Compound, Space group, Theory, Remark, Highest-frequency Γ mode without LO–TO splitting [1/cm]
Au5Cu3, P4/mmm, DFT-PBEsol, without LO-TO splitting, 202
Ag2NaLiZn2Se4, "C222, #21", DFT-PBEsol, without LO-TO splitting, 430